[HSE06] Ca3N2 [P-3m1, no. 164], (10-11) slab, 8.9 Å thick layer: ionization potential = 2.81 eV
[PET-OMat-S (machine-learned potential)] Ru3Cu2Al5 [P2/m]: compression modulus = 162 GPa
[r²SCAN] Ga3InSe3S, neutral selenium vacancy (V_Se) (next to 1 Ga and 2 In) in a sheet, 32-atom supercell: thickness d from the bottommost to the topmost atom = 5.231 Å, mean outward NN displacement Δr around the defect = -0.273 Å, max. displacement of host atoms = 0.407 Å
[r²SCAN] Pd8As2P [C2/m, no. 12], (100) slab, 20.2 Å thick layer: E_surf = 1.09 J m-2
[WC] Sc2MgB6 [P6/mmm, no. 191], (10-10) slab, 4.7 Å thick layer: work function Φ = 3.84 eV
[LDA] LaIrNi2 [R3m] (remark: doubtful: it includes the strain energy of another functional's geometry): E_form = -0.31 eV per atom
[LDA] GaInHf6N [F-43m, no. 216]: density of states within about 0.4 eV of the Fermi energy = 0.771 states/eV per atom
[HSE06] Mn3ZnO7 [R-3, no. 148], neutral oxygen vacancy (V_O) (next to 3 Mn), 44-atom supercell, elemental reference states (remark: not the ground state; doubtful: it includes the strain energy of another functional's geometry): ΔEf = 2.65 eV